Simulation summary

| Formula | Symmetry | System | Method | avg. 1NN radial relaxation around the defect (+ outward, − inward) [Å] | max. displacement of host atoms [Å] |
|---|---|---|---|---|---|
| Ta4C3 | R3m, no. 160 | neutral C vacancy (V_C) (site 1 of 3), cell size N_atoms = 28 | r2SCAN | 0.020 | 0.051 |